compound	space group	case	functional	formation enthalpy [eV]
InSnSe3	P-1	neutral Se-on-In antisite, 30-atom cell, from the pure elements	DFT-PBEsol	1.9